trigonal Al$_3$Ni$_2$ in P$\bar{3}$m1, He$_{i}$ migration by RPBE on rescaled r2SCAN geometries (remark: not checked against measurements) → migration barrier for diffusion within the (001) plane (without zero-point energy) 2.25 eV, migration barrier for diffusion within the (001) plane (with zero-point energy from r2SCAN) 2.21 eV